Computed values

[r2SCAN+rVV10] Cu2CdGeTe3S [Cm]: lattice thermal conductivity along the a axis at room temperature from the Boltzmann transport equation with r2SCAN = 4.24 W/m·K, κ_ph(300 K) parallel to b from the Peierls–Boltzmann equation at the r²SCAN level = 3.99 W/m·K, κ_ph ∥ c (300 K, BTE, r2SCAN) = 3.75 W/m·K, mean free path above which phonons carry half of the heat at room temperature (Boltzmann transport, r²SCAN) = 106.7 nm, direction-averaged phonon thermal conductivity of the isotopically pure crystal at room temperature from the Boltzmann transport equation with r2SCAN = 3.91 W/m·K, fractional four-phonon contribution to the inverse lifetime of heat-carrying phonons at room temperature from Boltzmann transport theory at the r2SCAN level = 15.3 %
[r2SCAN's bands fitted to HSE06's (with spin-orbit coupling)] CaBi2Te4 [R-3m, No. 166]: input bandgap (HSE06+SOC) = 0.13 eV